First-principles data

Q: What does LDA give for PbCdSSe (P4/mmm)?
A: The density of states within about 0.2 eV of the Fermi level is 0.163 states/eV per atom and the mean Fermi velocity is 6.371 10⁵ m/s.

Task: estimate the PBE result for Pd.
Answer: density of states within about 0.2 eV of the Fermi level 2.232 states/eV per atom, mean Fermi velocity 2.745 10⁵ m/s, shear modulus (Hill average) 42.09 GPa, Young's modulus (Hill average) 116.5 GPa, elastic constant C11 199.3 GPa and elastic constant C12 152.9 GPa
When it is measured, the shear modulus is 43.6 GPa (fcc), the Young's modulus is 117 GPa (99.5% purity), the C11 is 226.1 GPa (single crystal, 300 K) and the C12 is 176 GPa (cubic, single crystal).

Task: estimate the vdW-DF-C09 result for hafnium niobium carbide (HfNb4C5) (R-3m, rhombohedral) (+2.4% biaxial strain in (0001), no Poisson relaxation) (remark: doubtful).
Answer: density of states within about 0.2 eV of the Fermi level 0.249 states/eV per atom

Task: estimate the vdW-DF result for Ti2CSi (Pmmn, orthorhombic).
Answer: density of states within about 0.2 eV of the Fermi level 0.390 states/eV per atom

Q: What does PBEsol give for AlGaCO (P3m1, trigonal) (at p = 5 GPa) (remark: doubtful: the average over energy may be far from the value at the Fermi level itself, and can even change the other way)?
A: The density of states within about 0.2 eV of the Fermi level is 0.121 states/eV per atom.

Q: What does r2SCAN give for ScGaO3 (Pm-3m)?
A: The density of states within about 0.2 eV of the Fermi level is 0.815 states/eV per atom.

Task: estimate the PBE result for WTaS3Se (P3m1, trigonal) (+1% biaxial strain in (0001), no Poisson relaxation).
Answer: density of states within about 0.2 eV of the Fermi level 0.409 states/eV per atom

Task: estimate the PBEsol result for cadmium cobalt oxide (CdCoO2) (R3m, rhombohedral) (remark: not the ground state; doubtful).
Answer: density of states within about 0.2 eV of the Fermi level 0.639 states/eV per atom and spin polarisation near the Fermi level -92.31 %

Task: estimate the r2SCAN result for the Au-Ag-Sn compound AuAgSn3 (C2, monoclinic) (+4.5% uniaxial strain parallel to [100]).
Answer: density of states within about 0.2 eV of the Fermi level 0.382 states/eV per atom, energy relative to the unstrained cell 3.559 meV/atom and uniaxial stress, positive in tension 0.436 GPa

Task: estimate the PBEsol result for Ni2Pd2GeSi3 (Pm, monoclinic) (-1.5% biaxial strain in (001), no Poisson relaxation).
Answer: density of states within about 0.2 eV of the Fermi level 0.339 states/eV per atom

Task: estimate the PBE result for MgLaHg2 (Fm-3m) (+2% uniaxial strain along [110], other dimensions held).
Answer: density of states within about 0.2 eV of the Fermi level 0.505 states/eV per atom, mean Fermi velocity 7.094 10⁵ m/s, energy relative to the unstrained cell 2.437 meV/atom and uniaxial stress, positive in tension 1.498 GPa

Q: What does PBEsol give for hafnium titanium nitride (HfTi2N3) (Immm, orthorhombic)?
A: The density of states within about 0.2 eV of the Fermi level is 0.399 states/eV per atom.

Task: estimate the PBE result for SrAg4SbBi (R3m).
Answer: density of states within about 0.2 eV of the Fermi level 0.189 states/eV per atom

Q: What does PBEsol give for manganese vanadium oxide (MnVO3) (R3c, rhombohedral)?
A: The density of states within about 0.2 eV of the Fermi level is 0.538 states/eV per atom and the largest spin moment on one atom is 3.637 μB.

Task: estimate the revPBE result for the Ni-Al-Fe compound Ni2AlFe (P4/mmm, tetragonal) (+1.5% uniaxial strain parallel to [001]).
Answer: density of states within about 0.2 eV of the Fermi level 0.757 states/eV per atom, mean Fermi velocity 3.252 10⁵ m/s, spin polarisation near the Fermi level -51.69 % and largest spin moment on one atom 2.797 μB

Q: What does LDA give for S (C2/m, monoclinic)?
A: The density of states within about 0.2 eV of the Fermi level is 0.178 states/eV per atom, the mean Fermi velocity is 5.944 10⁵ m/s and the energy relative to the P3221 structure is 302.4 meV/atom.

Task: estimate the vdW-DF-cx result for face-centered cubic Nb.
Answer: density of states within about 0.2 eV of the Fermi level 1.499 states/eV per atom and mean Fermi velocity 5.176 10⁵ m/s

Task: estimate the r2SCAN result for WC-type NbN (in the WN lattice).
Answer: density of states within about 0.2 eV of the Fermi level 0.076 states/eV per atom

Task: estimate the RPBE result for the Nb-Co-Cu-Sn compound Nb2CoCuSn2 (P3m1, trigonal).
Answer: density of states within about 0.2 eV of the Fermi level 0.799 states/eV per atom

Task: estimate the PBEsol result for the Nb-Ag compound NbAg (Cmmm, orthorhombic).
Answer: density of states within about 0.2 eV of the Fermi level 0.945 states/eV per atom and mean Fermi velocity 5.333 10⁵ m/s

Task: estimate the PBEsol result for Ga3PNSb (Cm, monoclinic).
Answer: density of states within about 0.2 eV of the Fermi level 0.124 states/eV per atom

Q: What does rev-vdW-DF2 give for Re2Se3Te (P3m1, trigonal) (at p = 4 GPa)?
A: The density of states within about 0.2 eV of the Fermi level is 0.813 states/eV per atom.

Q: What does LDA (VWN) give for TaNbN2 (P-6m2) (+1.5% biaxial strain in the (0001) plane)?
A: The density of states within about 0.2 eV of the Fermi level is 0.207 states/eV per atom and the mean Fermi velocity is 4.795 10⁵ m/s.

Q: What does LDA give for titanium tungsten germanide (Ti2WGe6) (C222, orthorhombic) (+3% biaxial strain in (001), no Poisson relaxation)?
A: The density of states within about 0.2 eV of the Fermi level is 0.347 states/eV per atom.